We ran SevenNet-0 (machine-learned potential) on orthorhombic KInCu₂O₄ (space group Amm2) and found that its average volume per atom is 14 Å^3/atom.